Computed values

With r²SCAN, we obtain for SrNi2In9 [P6/mmm] a free-carrier plasma frequency of 4.25 eV, a Fermi-surface rms average of v_F of 6.48 ×10⁵ m/s, a bulk resistivity × electron mean free path of 19.1 ×10⁻¹⁶ Ω m², a smallest intraband plasma frequency of 4.19 eV, a highest plasma frequency ω_p in any direction of 4.37 eV and a ρλ product along the best axis of 18.0 ×10⁻¹⁶ Ω m².
With r²SCAN, we obtain for Zr2MnB2 [P4/mbm, no. 127] a free-carrier plasma frequency of 2.37 eV, a Fermi-surface rms average of v_F of 2.04 ×10⁵ m/s, a bulk resistivity × electron mean free path of 19.3 ×10⁻¹⁶ Ω m², a smallest intraband plasma frequency of 2.18 eV, a highest plasma frequency ω_p in any direction of 2.71 eV and a ρλ product along the best axis of 16.5 ×10⁻¹⁶ Ω m².